Computed values

Compound  System  Theory  Remark  Lower bound on the uptake rate on Cu(111) relative to that on TiO2 at 150 °C, as log10  Lower bound on the uptake rate on Cu(111) relative to that on TiO2 at 250 °C, as log10  Lower bound on the uptake rate on Cu(111) relative to that on TiO2 at 350 °C, as log10  Upper end of the range of log10(rate on Cu(111) / rate on TiO2) for uptake at 150 °C  Upper end of the range of log10(rate on Cu(111) / rate on TiO2) for uptake at 250 °C  Upper end of the range of log10(rate on Cu(111) / rate on TiO2) for uptake at 350 °C
bare Cu(111) as against amorphous TiO2 with 4.1 × 10¹⁴ OH/cm²  initial uptake of dimethylbis(methylcyclopentadienyl)hafnium with no inhibitor, precursor at 10 Pa  transition-state theory on optB88-vdW//r2SCAN+rVV10 (no better than guessing on published processes)  r2SCAN+rVV10 missed its lab check on sticking probabilities; first steps on ideal surfaces, not a film's selectivity; one patch of a glass that a learned potential made; the limits are for a further step that takes 1 s or no time; this approach missed its lab check on selectivity; uptake on Cu(111) may be too high  -9.1  -8.2  -7.5  -5.6  -5.7  -5.8